{"compound": "IrCo2GeSi2", "space_group": "P4mm", "method": "r²SCAN", "average DOS within approximately ±0.2 eV of the Fermi level [states/eV per atom]": 0.630}